{"formula": "tetragonal Ba2CdTeS6", "sg": "#87", "case": "under 4.5 GPa", "xc": "LDA", "density of states within about 0.2 eV of the Fermi level [states/eV per atom]": 0.232}
{"formula": "orthorhombic Ti2Nb2CN3", "sg": "#47", "xc": "PBEsol", "remark": "doubtful: the k-mesh, or the interpolation on it, may be too coarse", "density of states within about 0.2 eV of the Fermi level [states/eV per atom]": 0.397}
{"formula": "hexagonal PdCo5", "sg": "#187", "case": "+2.4% biaxial strain parallel to (11-20)", "xc": "LDA", "density of states within about 0.2 eV of the Fermi level [states/eV per atom]": 1.004, "spin polarisation near the Fermi level [%]": -64.81, "largest spin moment on one atom [μB]": 1.723}
{"formula": "PtIrSi", "sg": "F-43m", "xc": "PBEsol", "density of states within about 0.2 eV of the Fermi level [states/eV per atom]": 0.292, "mean Fermi velocity [10⁵ m/s]": 10.59}
{"formula": "rhombohedral HfZrN2", "sg": "#166", "xc": "PW91", "density of states within about 0.2 eV of the Fermi level [states/eV per atom]": 0.318, "mean Fermi velocity [10⁵ m/s]": 8.496}
{"formula": "hexagonal FeCo2", "sg": "#187", "xc": "WC", "density of states within about 0.2 eV of the Fermi level [states/eV per atom]": 1.645, "spin polarisation near the Fermi level [%]": 20.05, "largest spin moment on one atom [μB]": 1.594}
{"formula": "B1 TiC", "xc": "PBE", "density of states within about 0.2 eV of the Fermi level [states/eV per atom]": 0.150, "mean Fermi velocity [10⁵ m/s]": 5.708}
{"formula": "monoclinic Pb2GeSi", "sg": "#12", "case": "at the lattice parameters of Sn2GeSi", "xc": "r2SCAN", "density of states within about 0.2 eV of the Fermi level [states/eV per atom]": 0.176}
{"formula": "NbSiC2", "sg": "P3m1", "case": "+1% biaxial strain in the (0001) plane", "xc": "PBEsol", "density of states within about 0.2 eV of the Fermi level [states/eV per atom]": 0.349, "energy relative to the unstrained cell [meV/atom]": 2.272, "mean in-plane stress, positive in tension [GPa]": 3.396}
{"formula": "orthorhombic CrTi2HfN4", "sg": "#47", "case": "+2% biaxial strain parallel to (001)", "xc": "rVV10", "density of states within about 0.2 eV of the Fermi level [states/eV per atom]": 0.421, "spin polarisation near the Fermi level [%]": -7.06, "largest spin moment on one atom [μB]": 2.081}
{"formula": "Ta2VMn", "sg": "P2/m", "case": "+2% biaxial strain in the (001) plane", "xc": "SCAN", "density of states within about 0.2 eV of the Fermi level [states/eV per atom]": 0.929, "mean Fermi velocity [10⁵ m/s]": 3.846}
{"formula": "trigonal TiNbCN", "sg": "#156", "xc": "PBEsol", "density of states within about 0.2 eV of the Fermi level [states/eV per atom]": 0.733, "mean Fermi velocity [10⁵ m/s]": 2.476, "Drude plasma energy (mean over directions) [eV]": 3.789, "Drude plasma energy (in the basal plane) [eV]": 4.102, "Drude plasma energy (along c) [eV]": 3.070, "resistivity times mean free path, ρλ (mean over directions) [10⁻¹⁶ Ω m²]": 10.15}
{"formula": "TaNbN2", "sg": "P-6m2", "case": "-2% biaxial strain in the (0001) plane", "xc": "PBEsol", "density of states within about 0.2 eV of the Fermi level [states/eV per atom]": 0.181, "mean Fermi velocity [10⁵ m/s]": 4.012}
{"formula": "orthorhombic IrAl", "sg": "#62", "xc": "r2SCAN", "density of states within about 0.2 eV of the Fermi level [states/eV per atom]": 0.433}
{"formula": "tetragonal ScIrSi3", "sg": "#107", "case": "+4.5% [110] uniaxial strain", "xc": "r2SCAN+rVV10", "density of states within about 0.2 eV of the Fermi level [states/eV per atom]": 0.288}
{"formula": "cubic MgZn3S4", "sg": "#221", "case": "under 10 GPa", "xc": "PBEsol", "remark": "doubtful", "density of states within about 0.2 eV of the Fermi level [states/eV per atom]": 0.087}
{"formula": "rhombohedral AgVP2", "sg": "#166", "xc": "PBEsol", "remark": "doubtful", "density of states within about 0.2 eV of the Fermi level [states/eV per atom]": 0.338}
{"formula": "SnMoSe4", "sg": "P-6m2", "case": "on the lattice of SnMoS4", "xc": "RPBE", "density of states within about 0.2 eV of the Fermi level [states/eV per atom]": 0.370}
{"formula": "tetragonal Ti2CN", "sg": "#123", "case": "+1.6% [100] uniaxial strain", "xc": "PBE", "density of states within about 0.2 eV of the Fermi level [states/eV per atom]": 0.325, "mean Fermi velocity [10⁵ m/s]": 5.884, "energy relative to the unstrained cell [meV/atom]": 3.639, "uniaxial stress, positive in tension [GPa]": 7.277}
{"formula": "orthorhombic GeC", "sg": "#44", "xc": "rev-vdW-DF2", "remark": "doubtful", "density of states within about 0.2 eV of the Fermi level [states/eV per atom]": 0.315}
{"formula": "tetragonal IrNiSi2", "sg": "#99", "xc": "RPBE", "density of states within about 0.2 eV of the Fermi level [states/eV per atom]": 0.410, "mean Fermi velocity [10⁵ m/s]": 4.356}
{"formula": "tetragonal BaHfZn2", "sg": "#123", "xc": "LDA", "density of states within about 0.2 eV of the Fermi level [states/eV per atom]": 0.656, "mean Fermi velocity [10⁵ m/s]": 3.998}
{"formula": "hexagonal Cu3Sn", "sg": "#187", "xc": "LDA", "density of states within about 0.2 eV of the Fermi level [states/eV per atom]": 0.398, "mean Fermi velocity [10⁵ m/s]": 7.777}
{"formula": "trigonal NiCo2Si2", "sg": "#156", "xc": "WC", "density of states within about 0.2 eV of the Fermi level [states/eV per atom]": 0.728}
{"formula": "GeSi3C6", "sg": "R3m", "xc": "WC", "remark": "doubtful", "density of states within about 0.2 eV of the Fermi level [states/eV per atom]": 0.169}
{"formula": "orthorhombic Ag6ZnSn", "sg": "#25", "xc": "AM05", "density of states within about 0.2 eV of the Fermi level [states/eV per atom]": 0.320}
{"formula": "trigonal VFeC", "sg": "#156", "xc": "revPBE", "density of states within about 0.2 eV of the Fermi level [states/eV per atom]": 0.917, "mean Fermi velocity [10⁵ m/s]": 2.245, "spin polarisation near the Fermi level [%]": 21.15, "largest spin moment on one atom [μB]": 1.324}
{"formula": "rhombohedral Ru2Cu3", "sg": "#166", "case": "-1% biaxial strain parallel to (0001)", "xc": "LAK", "density of states within about 0.2 eV of the Fermi level [states/eV per atom]": 0.732}
{"formula": "ZrHfSiGe", "sg": "Pmm2", "xc": "WC", "density of states within about 0.2 eV of the Fermi level [states/eV per atom]": 0.382}
{"formula": "MgZr", "sg": "P-6m2", "xc": "PBE+SOC", "density of states within about 0.2 eV of the Fermi level [states/eV per atom]": 0.653}
{"formula": "rhombohedral PbZnSe2", "sg": "#166", "case": "at the lattice parameters of PbCdSe2", "xc": "LDA", "density of states within about 0.2 eV of the Fermi level [states/eV per atom]": 0.052, "elastic constant C11 [GPa]": 62.12, "elastic constant C12 [GPa]": 43.28, "elastic constant C13 [GPa]": 30.03, "elastic constant C33 [GPa]": 80.04, "elastic constant C44 [GPa]": 19.12}
{"formula": "tetragonal CaIn2Si2", "sg": "#99", "case": "+2% biaxial strain parallel to (001)", "xc": "PBE+D3", "remark": "doubtful", "density of states within about 0.2 eV of the Fermi level [states/eV per atom]": 0.201}